First-principles data

Compound  Space group  Case  Functional  Calculated E_gap [eV]  observed
SnPb₂SrTe₄  P4/mmm, tetragonal  sheared by +2.25% between the [110] and [001] axes  HSE12  1.07  -
Ga7N3As3Sb  Imm2  +2% uniaxial strain along [100], other dimensions held  r2SCAN meta-GGA  0.00  -
Zr₂In₂Se₃S₃  Pm, monoclinic  -  r²SCAN+SOC  0.00  -
C₁₀H₈Br₂Cl₂P₂Pt  P1̄, triclinic  -  r²SCAN+D3(BJ)  2.11  -
Pt₂VS₆  P3̄m1, trigonal  -  HSE12s  0.00  -
C₂₀H₁₆Br₄InS₈Se₈  P1̄, triclinic  -  rVV10  0.00  -
TiCoCu  I4mm  -  r²SCAN-L  0.00  -
InAgAuCo  I4̄m2, tetragonal  at 6 GPa  WC  0.00  -
AlAg₂BaS₄  I4̄2m, tetragonal  -  HISS  0.00  -
MnCrV₄  P4/mmm, tetragonal  +2.4% biaxial strain in (100), no Poisson relaxation  HSE06 hybrid DFT  0.00  -
InPt₃  I4/mmm, tetragonal  +0.8% uniaxial deformation along [110]  HSE06 hybrid DFT  0.00  unstrained InPt3 (Cu3Au type, Pm-3m): band gap = 0 eV (a metal, no gap)
C4HN5  P21/c  -  DFT-LDA  3.90  -
Sc₂O₃  Pbcn, orthorhombic  -  GW (G0W0@r²SCAN)  5.90  Sc2O3 (cubic, Ia-3): band gap = 6.0 eV
PtMo2Se2Te4  P-6m2  +2% biaxial strain in the (0001) plane  HSE12  0.00  -
InAlAu₂S₄  P222₁, orthorhombic  -  HSE06 hybrid DFT  1.58  -
Zn₄AuHf  P6/mmm, hexagonal  -1.6% uniaxial deformation along [0001]  r2SCAN meta-GGA  0.00  -